Computed values

DFT (LDA) run on RbGe₂N₂I₃ [Pmmn] finished: calculated bandgap = 0.00 eV
PET-OMAD-S+D3(BJ) (machine-learned potential) run on ordered AuGa₀.₅Al₀.₅Se₂ [I-42m] finished: average volume per atom = 23.4 Å^3/atom
DFT-PBEsol run on ordered In₀.₈Ga₀.₂As [R3m] finished: average volume per atom = 27.1 Å^3/atom
DFT-r2SCAN run on MgAu₂Al [Fm-3m] finished: density ρ = 11.13 g/cm^3, mean nearest-neighbour distance = 2.783 Å, lattice parameter a = 6.428 Å, average distance from the Mg site to its 8 nearest neighbors = 2.783 Å
DFT-r2SCAN run on BaCa3Se4 [P4/mmm], at 8 GPa finished: lowest zone-center optical phonon frequency (negative if imaginary) = 44.51 cm⁻¹, mean electronic dielectric constant ε_∞ = 5.367, direction-averaged n(0) = 2.317, birefringence (n_e − n_o) = 0.002
DFT-r2SCAN run on B20 RuGe [P213], +0.75% biaxial strain in the (111) plane finished: average volume per atom = 14.4 Å^3/atom
DFT-r2SCAN run on Ta2Au [Fmmm] finished: average volume per atom = 17.6 Å^3/atom
DFT-HSE06 run on α-Ta₂C [P-3m1] (remark: doubtful: it includes the strain energy of another functional's geometry) finished: E_f = -0.79 eV/atom; vs experiment: formation enthalpy = -197.5 kJ/mol, or -0.6823 eV/atom (298 K)
DFT-PBEsol run on NbNiSi [Imma] finished: isotropic aggregate V_P = 7.323 km/s, polycrystalline transverse sound velocity = 4.213 km/s, elastic Debye temperature θ_D = 594.6 K
MN12-SX run on Hf₂TiAl [Fm-3m] finished: D(E) averaged from about 0.2 eV below to about 0.2 eV above E_F = 0.477 states/eV per atom, spin polarization around the Fermi energy = -66.11 %, highest spin magnetic moment among all atomic sites = 1.574 μB
DFT (LDA) run on ZrS₃ [P2₁/m] finished: average volume per atom = 19.6 Å^3/atom
HISS run on NaGaH₄ [F-43m] (remark: without LO-TO splitting) finished: highest Γ-point phonon frequency = 1965 cm⁻¹